First-principles data

Zr2Ta2O9 (space group Amm2) by HSE06 => formation energy -3.23 eV/atom
tetragonal InMg2SbN4 (112) (space group I-42m) by r2SCAN (remark: may be polar) => surface energy 2.09 J/m2
Cr3Te4 (space group C2/m) by r2SCAN => formation energy -0.47 eV/atom
TiV2O4 (space group Fd-3m), gap: HSE06, wavelength: 589, thickness: 30 by r²SCAN+U with independent particles and HSE06's gap => absorption coefficient at 589 nm 0.00 per μm, limiting solar efficiency of a film 30 nm thick 11.1 %, electronic permittivity by independent particles 6.14
monoclinic SbSe2 (space group C2/m) by r2SCAN => electronic permittivity by r2SCAN 14.31
Sr2HfNbO6 (space group P21/c) by r²SCAN+rVV10 => theoretical band gap 0.00 eV
tetragonal SnZrS (space group P4/nmm) by r²SCAN+rVV10 => shear modulus 54 GPa, Young's modulus 140 GPa
NaLiCa4Sb2O2 (space group I4/mmm) by r²SCAN with spin-orbit coupling => spin splitting at the valence edge in r2SCAN 0.000 meV, linear coefficient of the valence edge's spin splitting in r2SCAN 0.00 eV Å, share of Rashba's pattern in the valence edge's spins in r2SCAN 0.00 %, spin splitting at the conduction edge in r2SCAN 0.000 meV, linear coefficient of the conduction edge's spin splitting in r2SCAN 0.00 eV Å